Computed values

formula  case  functional  remark  log10 of the uptake rate on Ru(0001) over that on HfO2 (150 °C)
bare Ru(0001) versus amorphous HfO2 with 6.7 OH per nm²  initial uptake of tetrakis(dimethylamido)hafnium after the inhibitor 1,2,4-triazole (100 Pa; a layer with a one-molecule gap in each cell wherever it stays), precursor at 10 Pa  transition-state theory on optB88-vdW//r2SCAN+rVV10 (no better than guessing on published processes)  r2SCAN+rVV10 missed its lab check on sticking probabilities; first steps on ideal surfaces, not a film's selectivity; one patch of a glass that a learned potential made; this approach missed its lab check on selectivity; uptake on Ru(0001) is rough  0.4